Calculations on Zn4SSeTe2 (space group R3m) with HSE06 yield a calculated electronic band gap of 1.38 eV.

With evGW@r2SCAN, we obtain for LiZrRhSn (space group F$\bar{4}$3m, No. 216) (biaxially strained by -0.75% in the (001) plane) a calculated electronic band gap of 1.74 eV.

Calculations on In3AlS6 (space group Cm) (+3.6% shear strain between [100] and [010]) with DD-r2SCANH (remark: doubtful: the cells may differ in a second way, such as a distortion that only some of them made, so their differences needn't come from the stated change) yield a calculated electronic band gap of 1.97 eV.

With vdW-DF, we obtain for ZrSSe (space group P3m1, No. 156) ((0001) in-plane biaxial strain of +3%, no out-of-plane cell relaxation) a calculated electronic band gap of 1.06 eV. Measurements on ZrSSe (P-3m1) find a band gap of 1.46 eV (single crystal, n-type, approximate).